DFT results

H₂ on O/Mo(110) at an O precoverage of 8.0 atoms/nm², in-plane cell area 1.12 nm²
functional: r2SCAN+rVV10//rev-vdW-DF2
remark: the same calculation in rev-vdW-DF2 missed its lab check on clean surfaces; it may split as it lands; it binds differently on the clean surface
weakening of adsorption relative to the clean surface (positive if weaker): 0.41 eV

RhCl(CO) adsorbed on Rh(111) precovered with 4.0 I per nm², 1.01 nm² cell
functional: rev-vdW-DF2
sum of net atomic Bader charges over the adsorbate: -0.51 e
ΔWF on adsorption: 0.38 eV
highest-frequency harmonic mode of the adsorbate: 1773 cm-1